Computed values

Compound & Case & Functional & Remark & Result \\
\hline
W(110) (clean surface) & ordered monolayer of the amine C12H27N (R-NH2 → RNH2*, R = dodecyl), 1-molecule cell, 3.54 molecules/nm² & rev-vdW-DF2 & - & n(gauche) for the tail bonds 0 per cell; number of adsorbate–surface bonds averaged over the molecules 1 per molecule; N_ads–W_surf bond distance 2.31 angstrom \\
bare rutile TiO2(110) & ordered monolayer of the thiol C12H26S (R-SH → RS* + H*, R = dodecyl, H* on a surface anion), 3.49 molecules per nm², 2 per cell & rev-vdW-DF2 & sensitive to the slab's thickness; protons moved, so the layer isn't quite the equation's product & n(gauche) for the tail bonds 0 per cell; number of adsorbate–surface bonds averaged over the molecules 1 per molecule; average adsorbate–substrate bond length d(S–Ti) 2.62 angstrom \\
bare Ru(0001) & ordered monolayer of the carboxylic acid C12H24O2 (R-COOH → RCOO* + ½ H2, R = undecyl), 4.54 molecules per nm², 2 per cell & rev-vdW-DF2 & - & n(gauche) for the tail bonds 0 per cell; number of adsorbate–surface bonds averaged over the molecules 2 per molecule; average adsorbate–substrate bond length d(O–Ru) 2.09 angstrom \\
bare α-Al2O3(0001) & ordered monolayer of the carboxylic acid C5H10O2 (R-COOH → RCOO* + H*, R = butyl, H* on a surface anion), 2.56 molecules per nm², 1 per cell & rev-vdW-DF2 & - & n(gauche) for the tail bonds 0 per cell; number of adsorbate–surface bonds averaged over the molecules 1 per molecule; O_ads–Al_surf bond distance 1.80 angstrom \\
silanol-terminated alpha-quartz SiO2(0001) (9.7 OH nm⁻², all geminal) & ordered monolayer of the aminosilane C22H49NSi (O-H* + R-SiMe2(NMe2) → O-SiMe2R* + HNMe2, R = octadecyl), 2-molecule cell, 2.44 molecules/nm² & rev-vdW-DF2 & - & n(gauche) for the tail bonds 0 per cell; number of adsorbate–surface bonds averaged over the molecules 1 per molecule; average adsorbate–substrate bond length d(Si–O) 1.70 angstrom \\
clean monoclinic HfO2(001) & ordered monolayer of the amine C12H27N (R-NH2 → RNH2*, R = dodecyl), 1-molecule cell, 3.79 molecules/nm² & rev-vdW-DF2 & - & n(gauche) for the tail bonds 0 per cell; number of adsorbate–surface bonds averaged over the molecules 1 per molecule; N_ads–Hf_surf bond distance 2.35 angstrom \\
Cu(100) (clean surface) & ordered monolayer of the phosphonic acid C8H19O3P (R-PO(OH)2 → RPO3* + H2, R = octyl), 2-molecule cell, 5.26 molecules/nm² & rev-vdW-DF2 & - & n(gauche) for the tail bonds 0 per cell; number of adsorbate–surface bonds averaged over the molecules 4.5 per molecule; average adsorbate–substrate bond length d(O–Cu) 2.02 angstrom \\
Ag(111) (clean surface) & ordered monolayer of the thiol C12H26S (R-SH → RS* + ½ H2, R = dodecyl), 2-molecule cell, 5.56 molecules/nm² & rev-vdW-DF2 & without the metal adatoms that real thiolates bind & n(gauche) for the tail bonds 0 per cell; number of adsorbate–surface bonds averaged over the molecules 2.5 per molecule; average adsorbate–substrate bond length d(S–Ag) 2.55 angstrom \\
Co(0001) (clean surface) & ordered monolayer of the alkyne C6H10 (R-C≡CH → RCC* + ½ H2, R = butyl), 2-molecule cell, 5.44 molecules/nm² & rev-vdW-DF2 & - & n(gauche) for the tail bonds 0 per cell; number of adsorbate–surface bonds averaged over the molecules 6 per molecule; average adsorbate–substrate bond length d(C–Co) 2.00 angstrom \\
bare rutile SnO2(110) & ordered monolayer of the thiol C8H18S (R-SH → RS* + H*, R = octyl, H* on a surface anion), 1-molecule cell, 2.33 molecules/nm² & rev-vdW-DF2 & sensitive to the slab's thickness & n(gauche) for the tail bonds 0 per cell; number of adsorbate–surface bonds averaged over the molecules 1 per molecule; S_ads–Sn_surf bond distance 2.48 angstrom \\
4H-SiC(0001), with one OH on each top Si atom & ordered monolayer of the aminosilane C22H49NSi (O-H* + R-SiMe2(NMe2) → O-SiMe2R* + HNMe2, R = octadecyl), 2.44 molecules per nm², 1 per cell & rev-vdW-DF2 & on the hexagonally stacked one of this polytype's two terraces & n(gauche) for the tail bonds 0 per cell; number of adsorbate–surface bonds averaged over the molecules 1 per molecule; Si_ads–O_surf bond distance 1.68 angstrom \\
bare TiN(100) & ordered monolayer of the thiol C12H26S (R-SH → RS* + ½ H2, R = dodecyl), 3.2 molecules per nm², 2 per cell & rev-vdW-DF2 & - & n(gauche) for the tail bonds 0 per cell; number of adsorbate–surface bonds averaged over the molecules 2 per molecule; average adsorbate–substrate bond length d(S–Ti) 2.64 angstrom \\
Ta(110) (clean surface) & ordered monolayer of the thiol C4H10S (R-SH → RS* + ½ H2, R = butyl), 1-molecule cell, 4.35 molecules/nm² & rev-vdW-DF2 & - & n(gauche) for the tail bonds 0 per cell; number of adsorbate–surface bonds averaged over the molecules 4 per molecule; average adsorbate–substrate bond length d(S–Ta) 2.59 angstrom \\
Ir(111) (clean surface) & ordered monolayer of the phosphonic acid C12H27O3P (R-PO(OH)2 → RPO3H* + ½ H2, R = dodecyl), 1-molecule cell, 5.24 molecules/nm² & rev-vdW-DF2 & - & n(gauche) for the tail bonds 0 per cell; number of adsorbate–surface bonds averaged over the molecules 2 per molecule; average adsorbate–substrate bond length d(O–Ir) 2.16 angstrom \\
Rh(111) (clean surface) & ordered monolayer of the thiol C8H18S (R-SH → RS* + ½ H2, R = octyl), 2-molecule cell, 4.6 molecules/nm² & rev-vdW-DF2 & - & n(gauche) for the tail bonds 0 per cell; number of adsorbate–surface bonds averaged over the molecules 2.5 per molecule; average adsorbate–substrate bond length d(S–Rh) 2.40 angstrom \\
H/Si(111) (1 ML, on-top sites) & ordered monolayer of the alkyne C20H38 (Si-H* + R-C≡CH → Si-CH=CHR*, R = octadecyl), 2-molecule cell, 5.21 molecules/nm² & rev-vdW-DF2 & - & n(gauche) for the tail bonds 0 per cell; number of adsorbate–surface bonds averaged over the molecules 1 per molecule; average adsorbate–substrate bond length d(C–Si) 1.88 angstrom \\